CBTSe (space group No. 40); HSEsol; total magnetic moment per atom: 0.00 μB per atom
Li₂CaMgN₂ (space group No. 11); r2SCAN; crystal density: 2.41 g/cc; formation energy with respect to competing phases: 37 meV atom⁻¹; cohesive energy (E_coh): 3.50 eV atom⁻¹
lanthanum tungsten nitride (space group No. 161); r2SCAN+D4; atomic volume: 12.9 Å³/atom
zinc blende cadmium telluride; r2SCAN+rVV10; crystal density: 5.75 g/cc; formation energy with respect to competing phases: -287 meV atom⁻¹; cohesive energy (E_coh): 2.43 eV atom⁻¹ [experimental value: density 5.84 g/cm³, cohesive energy 2.08 eV per atom (zincblende)]
LiCa2Cd2Tl (space group Cmcm); r2SCAN; formation enthalpy: -0.35 eV atom⁻¹
iron vanadate (space group No. 159); r2SCAN+U; formation enthalpy: -2.01 eV atom⁻¹ [experimental value: FeVO4 (P-1): formation enthalpy -277.72 kcal/mol (298 K)]
Tl₂ZnSnSe₄ (space group No. 121); r2SCAN+rVV10; crystal density: 7.04 g/cc; cohesive energy (E_coh): 3.15 eV atom⁻¹
IrTe₂Cl (space group No. 11); r2SCAN+rVV10; total magnetic moment per atom: 0.00 μB per atom
dicesium disulfide (space group No. 205); r2SCAN+rVV10; formation enthalpy: -1.08 eV atom⁻¹
Na₂FeO₃ (space group No. 5), double counting: following, kelvin: 600; PBEsol+DMFT at 600 K; magnetic-ion character at the poorer band edge in DMFT, set to 0 if gapless or if a wide band determines the gap: 3 %
Zn₅(ClO₄)(NO₃)₉ (space group No. 1); r2SCAN+rVV10; formation enthalpy: -0.57 eV atom⁻¹
Sr3Fe2O4Cl2 (space group I4/mmm); the filling of voids (a learned potential's choice of filling); inserted F per f.u.: 1
rubidium bromide (space group No. 194); r2SCAN+rVV10; crystal density: 2.74 g/cc; formation energy with respect to competing phases: 94 meV atom⁻¹; cohesive energy (E_coh): 3.05 eV atom⁻¹ [experimental value: RbBr (Fm-3m): cohesive energy 3.05 eV per atom; RbBr (NaCl type, Fm-3m): density 3.357 g/cm³ (powder, 300 K, X-ray diffraction)]
Li4BeO3 (space group Cccm); r2SCAN; crystal density: 2.19 g/cc; cohesive energy (E_coh): 4.50 eV atom⁻¹
bismuth tellurochloride (space group No. 129); r2SCAN+rVV10; atomic volume: 27.1 Å³/atom
CsGd₂F₇ (space group No. 65); r2SCAN; crystal density: 5.17 g/cc; cohesive energy (E_coh): 5.60 eV atom⁻¹
Be₂B₂O₅ (space group No. 33); r2SCAN; crystal density: 3.10 g/cc; cohesive energy (E_coh): 6.55 eV atom⁻¹
TiV2B2C (space group Cmmm); r2SCAN; crystal density: 5.33 g/cc; formation energy with respect to competing phases: 43 meV atom⁻¹; cohesive energy (E_coh): 6.57 eV atom⁻¹; density of states at the Fermi energy: 0.29 per eV per atom
PdPt₂I₆ (space group No. 2); r2SCAN+rVV10; crystal density: 7.10 g/cc; formation energy with respect to competing phases: 38 meV atom⁻¹; cohesive energy (E_coh): 2.99 eV atom⁻¹
Fe₄SiP₃ (space group No. 6); r2SCAN; formation enthalpy: -0.38 eV atom⁻¹
BiThOF₅ (space group No. 11); r2SCAN; total magnetic moment per atom: 0.00 μB per atom
SrZnO2 (space group Pnma); r2SCAN+rVV10; total magnetic moment per atom: 0.00 μB per atom
NaAlTiO₄ (space group No. 6), spin-unpolarized; r2SCAN; crystal density: 3.89 g/cc; cohesive energy (E_coh): 5.95 eV atom⁻¹
HfFe4Co (space group F-43m); r2SCAN; atomic volume: 13.2 Å³/atom
LuAlSe3 (space group Cmc21); HSE06; theoretical E_g: 2.73 eV
Sr2IrNbO6 (space group P21/c); r2SCAN; formation enthalpy: -2.62 eV atom⁻¹
Li₇Fe₆O₁₃ (space group No. 148); r2SCAN+U (remark: the magnetic order is undecided); total magnetic moment per atom: 0.04 μB per atom
rubidium ozonide (space group No. 140); r2SCAN; crystal density: 2.95 g/cc; formation energy with respect to competing phases: 48 meV atom⁻¹; cohesive energy (E_coh): 2.98 eV atom⁻¹
K₃NBr₆ (space group No. 12); r2SCAN; atomic volume: 34.7 Å³/atom
BaZnBr4 (space group P-421c); r2SCAN+rVV10; theoretical lowest direct bandgap: 4.46 eV
Zn₂ThSiN₄ (space group No. 121); HSE06; theoretical lowest direct bandgap: 2.83 eV; crystal density: 7.77 g/cc; formation energy with respect to competing phases: 62 meV atom⁻¹
Ba₃Tb₂O₅I₂ (space group No. 136); r2SCAN+rVV10 (remark: 4f levels left out); theoretical E_g: 4.15 eV